α-cristobalite SiO2(101) with 4.9 single silanols per nm², surface O atom (bonded to H and Si, and to Hf of the adsorbate; 0.1 Å below the adsorbate-free surface's top heavy atom) beside the adsorbed product of the step La-O-H* + HfCl4 → La-O-HfCl3* + HCl (earlier: LaCp3 binds at O-H and loses Cp as CpH, then H2O replaces the grafted group's Cp with OH, releasing CpH (twice)), coverage 0.61 per nm²
functional: r2SCAN ΔSCF on r2SCAN+rVV10 geometries
remark: its lab check passed, but had no case like this; the product may have lower forms
EB(O 1s) (adsorbate-free surface E_vac = 0, calibrated to one experimental line): 539.43 eV
binding energy offset of the oxygen 1s photoemission peak from the substrate's own peak: 1.46 eV
initial-state contribution to the O 1s core-level shift relative to the substrate peak: 1.32 eV
final-state (screening) contribution to the O 1s binding energy shift from the substrate line: 0.14 eV